{"formula": "O₆PdSb₂", "sg": "P321, #150", "xc": "DFT (r2SCAN)", "Fermi-level DOS projected onto Pd 4d orbitals (per eV per Pd atom)": 0.53, "Fermi-level DOS projected onto Sb 5s orbitals (per eV per Sb atom)": 0.013, "Fermi-level DOS projected onto Sb 5p orbitals (per eV per Sb atom)": 0.008, "Fermi-level DOS projected onto O 2p orbitals (per eV per O atom)": 0.097}
{"formula": "BaGa₃Pd₂", "sg": "Cmcm, #63", "xc": "DFT (r2SCAN)", "Fermi-level DOS projected onto Ba 5d orbitals (per eV per Ba atom)": 0.49, "Fermi-level DOS projected onto Pd 4d orbitals (per eV per Pd atom)": 0.27, "Fermi-level DOS projected onto Ga 4s orbitals (per eV per Ga atom)": 0.033, "Fermi-level DOS projected onto Ga 4p orbitals (per eV per Ga atom)": 0.44}
{"formula": "As₃SeSn₄", "sg": "Cmmm, #65", "xc": "r2SCAN+rVV10", "Fermi-level DOS projected onto Sn 5s orbitals (per eV per Sn atom)": 0.16, "Fermi-level DOS projected onto Sn 5p orbitals (per eV per Sn atom)": 0.19, "Fermi-level DOS projected onto As 4s orbitals (per eV per As atom)": 0.023, "Fermi-level DOS projected onto As 4p orbitals (per eV per As atom)": 0.35, "Fermi-level DOS projected onto Se 4p orbitals (per eV per Se atom)": 0.26}
{"formula": "Cr₄V₃W₂", "sg": "P-3m1, #164", "xc": "DFT (r2SCAN)", "Fermi-level DOS projected onto V 3d orbitals (per eV per V atom)": 0.45, "Fermi-level DOS projected onto W 5d orbitals (per eV per W atom)": 0.21, "Fermi-level DOS projected onto Cr 3d orbitals (per eV per Cr atom)": 0.44}
{"formula": "CaGaNY₂", "sg": "P4/mmm, #123", "xc": "DFT (r2SCAN)", "Fermi-level DOS projected onto Ca 3d orbitals (per eV per Ca atom)": 0.054, "Fermi-level DOS projected onto Y 4d orbitals (per eV per Y atom)": 0.13, "Fermi-level DOS projected onto Ga 4s orbitals (per eV per Ga atom)": 0.002, "Fermi-level DOS projected onto Ga 4p orbitals (per eV per Ga atom)": 0.050, "Fermi-level DOS projected onto N 2p orbitals (per eV per N atom)": 0.004}
{"formula": "Sc3Pd3In2Sn", "sg": "Amm2", "xc": "DFT (r2SCAN)", "Fermi-level DOS projected onto Sc 3d orbitals (per eV per Sc atom)": 0.74, "Fermi-level DOS projected onto Pd 4d orbitals (per eV per Pd atom)": 0.10, "Fermi-level DOS projected onto In 5s orbitals (per eV per In atom)": 0.015, "Fermi-level DOS projected onto In 5p orbitals (per eV per In atom)": 0.31, "Fermi-level DOS projected onto Sn 5s orbitals (per eV per Sn atom)": 0.020, "Fermi-level DOS projected onto Sn 5p orbitals (per eV per Sn atom)": 0.26}
{"formula": "CuMn₃Ti₄", "sg": "Pmmm, #47", "xc": "DFT (r2SCAN)", "Fermi-level DOS projected onto Ti 3d orbitals (per eV per Ti atom)": 0.91, "Fermi-level DOS projected onto Mn 3d orbitals (per eV per Mn atom)": 0.84, "Fermi-level DOS projected onto Cu 3d orbitals (per eV per Cu atom)": 0.18}
{"formula": "Nb3Mn4B7", "sg": "Cmcm", "xc": "DFT (r2SCAN)", "Fermi-level DOS projected onto Nb 4d orbitals (per eV per Nb atom)": 0.46, "Fermi-level DOS projected onto Mn 3d orbitals (per eV per Mn atom)": 0.75, "Fermi-level DOS projected onto B 2p orbitals (per eV per B atom)": 0.089}
{"formula": "HfPd₆Zn", "sg": "P4/mmm, #123", "xc": "DFT (r2SCAN)", "Fermi-level DOS projected onto Hf 5d orbitals (per eV per Hf atom)": 0.45, "Fermi-level DOS projected onto Pd 4d orbitals (per eV per Pd atom)": 0.57, "Fermi-level DOS projected onto Zn 3d orbitals (per eV per Zn atom)": 0.014}
{"formula": "Ge₂LaMgNi₂", "sg": "P-3m1, #164", "xc": "DFT (r2SCAN)", "Fermi-level DOS projected onto La 5d orbitals (per eV per La atom)": 0.88, "Fermi-level DOS projected onto La 4f orbitals (per eV per La atom)": 0.094, "Fermi-level DOS projected onto Ni 3d orbitals (per eV per Ni atom)": 0.72, "Fermi-level DOS projected onto Ge 4s orbitals (per eV per Ge atom)": 0.023, "Fermi-level DOS projected onto Ge 4p orbitals (per eV per Ge atom)": 0.54}
{"formula": "BaCoAl4", "sg": "Pmma", "xc": "DFT (r2SCAN)", "Fermi-level DOS projected onto Ba 5d orbitals (per eV per Ba atom)": 0.45, "Fermi-level DOS projected onto Co 3d orbitals (per eV per Co atom)": 0.76, "Fermi-level DOS projected onto Al 3p orbitals (per eV per Al atom)": 0.29}
{"formula": "Ba₂Sn₃Zn₂", "sg": "Cmcm, #63", "xc": "DFT (r2SCAN)", "Fermi-level DOS projected onto Ba 5d orbitals (per eV per Ba atom)": 0.42, "Fermi-level DOS projected onto Zn 3d orbitals (per eV per Zn atom)": 0.007, "Fermi-level DOS projected onto Sn 5s orbitals (per eV per Sn atom)": 0.032, "Fermi-level DOS projected onto Sn 5p orbitals (per eV per Sn atom)": 0.36}
{"formula": "Y3IrGe3", "sg": "C2/m", "xc": "DFT (r2SCAN)", "Fermi-level DOS projected onto Y 4d orbitals (per eV per Y atom)": 0.70, "Fermi-level DOS projected onto Ir 5d orbitals (per eV per Ir atom)": 0.50, "Fermi-level DOS projected onto Ge 4s orbitals (per eV per Ge atom)": 0.016, "Fermi-level DOS projected onto Ge 4p orbitals (per eV per Ge atom)": 0.26}
{"formula": "Sr2ZnTaO6", "sg": "C2/m", "xc": "DFT (r2SCAN)", "Fermi-level DOS projected onto Sr 4d orbitals (per eV per Sr atom)": 0.020, "Fermi-level DOS projected onto Zn 3d orbitals (per eV per Zn atom)": 0.26, "Fermi-level DOS projected onto Ta 5d orbitals (per eV per Ta atom)": 0.028, "Fermi-level DOS projected onto O 2p orbitals (per eV per O atom)": 0.50}
{"formula": "AuGe₂Rh", "sg": "R-3m, #166", "xc": "DFT (r2SCAN)", "Fermi-level DOS projected onto Rh 4d orbitals (per eV per Rh atom)": 0.95, "Fermi-level DOS projected onto Au 5d orbitals (per eV per Au atom)": 0.20, "Fermi-level DOS projected onto Ge 4s orbitals (per eV per Ge atom)": 0.033, "Fermi-level DOS projected onto Ge 4p orbitals (per eV per Ge atom)": 0.45}
{"formula": "AlCa₂Zn₅", "sg": "Cmcm, #63", "xc": "DFT (r2SCAN)", "Fermi-level DOS projected onto Ca 3d orbitals (per eV per Ca atom)": 0.66, "Fermi-level DOS projected onto Zn 3d orbitals (per eV per Zn atom)": 0.008, "Fermi-level DOS projected onto Al 3p orbitals (per eV per Al atom)": 0.76}
{"formula": "Al₃AuCo₂", "sg": "P4/mmm, #123", "xc": "DFT (r2SCAN)", "Fermi-level DOS projected onto Co 3d orbitals (per eV per Co atom)": 0.31, "Fermi-level DOS projected onto Au 5d orbitals (per eV per Au atom)": 0.068, "Fermi-level DOS projected onto Al 3p orbitals (per eV per Al atom)": 0.16}
{"formula": "Mn2Pd8S", "sg": "Immm", "xc": "DFT (r2SCAN)", "Fermi-level DOS projected onto Mn 3d orbitals (per eV per Mn atom)": 0.14, "Fermi-level DOS projected onto Pd 4d orbitals (per eV per Pd atom)": 0.28, "Fermi-level DOS projected onto S 3p orbitals (per eV per S atom)": 0.54}
{"formula": "C₄Sc₅Ta", "sg": "C2/m, #12", "xc": "DFT (r2SCAN)", "Fermi-level DOS projected onto Sc 3d orbitals (per eV per Sc atom)": 0.41, "Fermi-level DOS projected onto Ta 5d orbitals (per eV per Ta atom)": 0.26, "Fermi-level DOS projected onto C 2p orbitals (per eV per C atom)": 0.085}
{"formula": "Ag2PbMnBr8", "sg": "P2/m", "xc": "r2SCAN+U+rVV10", "Fermi-level DOS projected onto Ag 4d orbitals (per eV per Ag atom)": 0.50, "Fermi-level DOS projected onto Pb 6s orbitals (per eV per Pb atom)": 0.44, "Fermi-level DOS projected onto Pb 6p orbitals (per eV per Pb atom)": 0.014, "Fermi-level DOS projected onto Mn 3d orbitals (per eV per Mn atom)": 0.32, "Fermi-level DOS projected onto Br 4p orbitals (per eV per Br atom)": 0.64}
{"formula": "Sr2EuTl3", "sg": "P4/mmm", "xc": "DFT (r2SCAN)", "Fermi-level DOS projected onto Sr 4d orbitals (per eV per Sr atom)": 0.34, "Fermi-level DOS projected onto Eu 5d orbitals (per eV per Eu atom)": 0.46, "Fermi-level DOS projected onto Eu 4f orbitals (per eV per Eu atom)": 0.45, "Fermi-level DOS projected onto Tl 6s orbitals (per eV per Tl atom)": 0.044, "Fermi-level DOS projected onto Tl 6p orbitals (per eV per Tl atom)": 0.55}
{"formula": "Ga₃MgSc", "sg": "Cmcm, #63", "xc": "DFT (r2SCAN)", "Fermi-level DOS projected onto Sc 3d orbitals (per eV per Sc atom)": 0.52, "Fermi-level DOS projected onto Ga 4s orbitals (per eV per Ga atom)": 0.024, "Fermi-level DOS projected onto Ga 4p orbitals (per eV per Ga atom)": 0.19}
{"formula": "YScGa3", "sg": "Cmcm", "xc": "DFT (r2SCAN)", "Fermi-level DOS projected onto Y 4d orbitals (per eV per Y atom)": 0.58, "Fermi-level DOS projected onto Sc 3d orbitals (per eV per Sc atom)": 1.05, "Fermi-level DOS projected onto Ga 4s orbitals (per eV per Ga atom)": 0.014, "Fermi-level DOS projected onto Ga 4p orbitals (per eV per Ga atom)": 0.16}
{"formula": "Pt₆RhSc", "sg": "P4/mmm, #123", "xc": "DFT (r2SCAN)", "Fermi-level DOS projected onto Sc 3d orbitals (per eV per Sc atom)": 0.21, "Fermi-level DOS projected onto Rh 4d orbitals (per eV per Rh atom)": 1.70, "Fermi-level DOS projected onto Pt 5d orbitals (per eV per Pt atom)": 0.89}